Simulation summary

According to r2SCAN+U, Bi2MnO6 (P42/mnm, no. 136) has a net moment of 0.00 μB per atom.
At the diffusion Monte Carlo on cohesion (with LDA's fixed nodes) level, cesium arsenic bromide (P-3m1, no. 164) shows a cohesive energy by diffusion Monte Carlo of 2.68 eV per atom.
According to HSE06, RhVO4 (P21) has a calculated band gap of 1.43 eV.
At the r²SCAN level, Co2In9Rb (P6/mmm, no. 191) shows a volume of 23.7 Å³ per atom.
According to r2SCAN+U, FeLiNi2O4 (P2/c, no. 13) has a largest atomic moment of 3.96 μB, a magnetisation of 0.80 T and a lead of parallel spins over the best other order of -92 meV per magnetic atom.
At the DD-r2SCANH with spin-orbit coupling level, La2S5Ti (Pba2, no. 32) shows a calculated band gap of 0.93 eV.
According to r²SCAN, N6Ta2Y3 (I4/mmm, no. 139) has a bulk modulus of 189 GPa.
At the r²SCAN level, Co2Cs2O5 (R-3c, no. 167) shows a calculated least direct gap of 1.28 eV.
According to r²SCAN, BCo3FeY (P6/mmm, no. 191) has a volume of 12.6 Å³ per atom.
According to HSE06, Cl9Li3Lu2 (P1, no. 1) has a calculated least direct gap of 6.48 eV.
At the r²SCAN level, CdF6MgRb2 (P4/mmm, no. 123) shows a volume of 15.4 Å³ per atom.
According to r2SCAN+U+rVV10, Mn2GeO5 (P-1) has a density of 5.41 g/cm³.